We ran rev-vdW-DF2 on MoO2Cl2 adsorbed on Si-terminated tetragonal MoSi2(112) precovered with 4.0 N(CH3)2 per nm² (1.24 nm² cell) (remark: the surface itself rearranges; it may split as it lands) and found that its shortest interfacial Mo–Si bond, adsorbate Mo to surface Si is 2.54 Å, its shortest adsorbate-surface Mo-Mo bond length is 3.02 Å, its shortest interfacial Cl–Si bond, adsorbate Cl to surface Si is 2.21 Å, its shortest interfacial O–Si bond, adsorbate O to surface Si is 1.73 Å, its shortest interfacial O–Mo bond, adsorbate O to surface Mo is 2.09 Å and its largest Mo-Cl bond length inside the adsorbate is 2.63 Å.